Computed values

When the etch step *AlF + HF(g) → *AlF-F + H (on 1 O) (HF splitting its H-F bond; once the site has reacted with 1 HF) on clean α-Al2O3(0001) surface (1.37 nm² supercell) is calculated with ωB97M-V//r2SCAN+rVV10 (remark: not checked against measurements; a barrierless path may exist), the activation energy E_a, referenced to the adsorbed state is 0.62 eV, the E_TS − E_separated reactants is -0.04 eV and the reverse activation barrier, E_a,rev is 0.28 eV.

When a Zn atom (bonded to 4 O; 3.75 Å from the defect) at interstitial H (charge +1; as a hydroxyl; nearest metals Zn at 2.5 Å, Zn at 2.6 Å, In at 2.6 Å, In at 2.6 Å and In at 2.8 Å) in amorphous InGaZnO_x (In/Ga/Zn molar ratio 5/1/6) is calculated with LAK on r2SCAN geometries (remark: such values missed their lab check; a learned potential made the glass), the ⁶⁷Zn C_Q is 14.0 MHz.